DFT results

PET-MAD-S 1.6 (machine-learned potential) gives Ag4Cu5Sn2Sb [Cm] (remark: doubtful: it relaxed to a cell whose proportions differ from the given one's by over 8%; without LO-TO splitting) a highest optical phonon frequency at Γ of 162 cm⁻¹.

GFN1-xTB (tight binding) predicts that TaSi4C5 [R3m] (remark: without LO-TO splitting) has a highest optical phonon frequency at Γ of 809 cm⁻¹.